Crystal & Space group & System & Functional & Result \\
\hline
MgSn(BO₃)₂ & R3̄ & temperature: 300, grain: 20 & DFT-HSE06 & maximum directional lattice thermal conductivity κ_lat at T = 300 K (BTE with HSE06 force constants) 15.97 W m⁻¹ K⁻¹; isotopically pure mean κL at 300 K (HSE06, BTE) 14.93 W m⁻¹ K⁻¹; relative contribution of four-phonon processes to the scattering of heat-carrying modes at 300 K, from the Boltzmann transport equation with HSE06 3.1 %; cutoff MFP giving half of the total lattice thermal conductivity at 300 K by the BTE with the HSE06 hybrid functional 52.9 nm; aa component of the lattice thermal conductivity tensor at 300 K (phonon Boltzmann equation, DFT-HSE06) 15.97 W m⁻¹ K⁻¹; b-axis lattice thermal conductivity at 300 K (HSE06, phonon BTE) 15.97 W m⁻¹ K⁻¹ \\
Sc₆O₄Se₅ (100) & C2/m & - & r²SCAN+rVV10 & ionization energy 5.34 eV \\